Simulation summary

[r2SCAN] GeAs in #107: imaginary part of the dielectric constant due to interband transitions at 0.5 eV = 0.00, imaginary part of the dielectric constant due to interband transitions at 0.75 eV = 0.00, imaginary part of the dielectric constant due to interband transitions at 1 eV = 1.0, imaginary part of the dielectric constant due to interband transitions at 1.25 eV = 17, imaginary part of the dielectric constant due to interband transitions at 1.5 eV = 17, imaginary part of the dielectric constant due to interband transitions at 2 eV = 22
[r2SCAN] ordered ZnIn0.5Ga0.5 in #63: imaginary part of the dielectric constant due to interband transitions at 0.5 eV = 142, imaginary part of the dielectric constant due to interband transitions at 0.75 eV = 101, imaginary part of the dielectric constant due to interband transitions at 1 eV = 62, imaginary part of the dielectric constant due to interband transitions at 1.25 eV = 43, imaginary part of the dielectric constant due to interband transitions at 1.5 eV = 43, imaginary part of the dielectric constant due to interband transitions at 2 eV = 26
[r2SCAN] Pd9Cu3B5 in #189: imaginary part of the dielectric constant due to interband transitions at 3 eV = 13, imaginary part of the dielectric constant due to interband transitions at 5 eV = 7.0
[r2SCAN] Sr2Ag3Ge in #25: imaginary part of the dielectric constant due to interband transitions at 3 eV = 6.6, imaginary part of the dielectric constant due to interband transitions at 5 eV = 3.6
[r2SCAN] ordered Ta1.5Nb1.5Pd in #12: imaginary part of the dielectric constant due to interband transitions at 3 eV = 14, imaginary part of the dielectric constant due to interband transitions at 5 eV = 13
[r2SCAN] YIrAl4 in #51: imaginary part of the dielectric constant due to interband transitions at 3 eV = 18, imaginary part of the dielectric constant due to interband transitions at 5 eV = 9.0
[r2SCAN] MgCoAl4 in #51: imaginary part of the dielectric constant due to interband transitions at 3 eV = 25, imaginary part of the dielectric constant due to interband transitions at 5 eV = 6.2
[r2SCAN] MnRuPtZn in #216: imaginary part of the dielectric constant due to interband transitions at 3 eV = 19, imaginary part of the dielectric constant due to interband transitions at 5 eV = 7.4
[r2SCAN] Sr2Rh3PdSn4 in #115: imaginary part of the dielectric constant due to interband transitions at 0.5 eV = 101, imaginary part of the dielectric constant due to interband transitions at 0.75 eV = 53, imaginary part of the dielectric constant due to interband transitions at 1 eV = 29, imaginary part of the dielectric constant due to interband transitions at 1.25 eV = 23, imaginary part of the dielectric constant due to interband transitions at 1.5 eV = 13, imaginary part of the dielectric constant due to interband transitions at 2 eV = 10
[r2SCAN] La2AgAl2 in C2/m: imaginary part of the dielectric constant due to interband transitions at 3 eV = 8.4, imaginary part of the dielectric constant due to interband transitions at 5 eV = 6.9
[r2SCAN] Ag8InSn2 in #12: imaginary part of the dielectric constant due to interband transitions at 0.5 eV = 87, imaginary part of the dielectric constant due to interband transitions at 0.75 eV = 69, imaginary part of the dielectric constant due to interband transitions at 1 eV = 48, imaginary part of the dielectric constant due to interband transitions at 1.25 eV = 33, imaginary part of the dielectric constant due to interband transitions at 1.5 eV = 24, imaginary part of the dielectric constant due to interband transitions at 2 eV = 18
[r2SCAN] ScZr2ZnO in #123: imaginary part of the dielectric constant due to interband transitions at 3 eV = 17, imaginary part of the dielectric constant due to interband transitions at 5 eV = 6.2
[r2SCAN] Hf2ZrPt in #123: imaginary part of the dielectric constant due to interband transitions at 0.5 eV = 90, imaginary part of the dielectric constant due to interband transitions at 0.75 eV = 61, imaginary part of the dielectric constant due to interband transitions at 1 eV = 38, imaginary part of the dielectric constant due to interband transitions at 1.25 eV = 29, imaginary part of the dielectric constant due to interband transitions at 1.5 eV = 31, imaginary part of the dielectric constant due to interband transitions at 2 eV = 24
[r2SCAN] CaRuAl4 in #51: imaginary part of the dielectric constant due to interband transitions at 0.5 eV = 38, imaginary part of the dielectric constant due to interband transitions at 0.75 eV = 22, imaginary part of the dielectric constant due to interband transitions at 1 eV = 18, imaginary part of the dielectric constant due to interband transitions at 1.25 eV = 12, imaginary part of the dielectric constant due to interband transitions at 1.5 eV = 13, imaginary part of the dielectric constant due to interband transitions at 2 eV = 17
[r2SCAN] Hf2Co3Si in P63/mmc: imaginary part of the dielectric constant due to interband transitions at 3 eV = 20, imaginary part of the dielectric constant due to interband transitions at 5 eV = 9.7
[r2SCAN] Mg2Rh3Sb2 in R3m: imaginary part of the dielectric constant due to interband transitions at 0.5 eV = 27, imaginary part of the dielectric constant due to interband transitions at 0.75 eV = 33, imaginary part of the dielectric constant due to interband transitions at 1 eV = 26, imaginary part of the dielectric constant due to interband transitions at 1.25 eV = 24, imaginary part of the dielectric constant due to interband transitions at 1.5 eV = 27, imaginary part of the dielectric constant due to interband transitions at 2 eV = 12